{"compound": "Ti2Ni2Rh2GaAl", "space_group": "P-4m2", "method": "r2SCAN", "single-crystal elastic constant C11 [GPa]": 244, "single-crystal elastic constant C12 [GPa]": 172, "single-crystal elastic constant C13 [GPa]": 169, "single-crystal elastic constant C33 [GPa]": 263, "single-crystal elastic constant C44 [GPa]": 96.1, "single-crystal elastic constant C66 [GPa]": 145}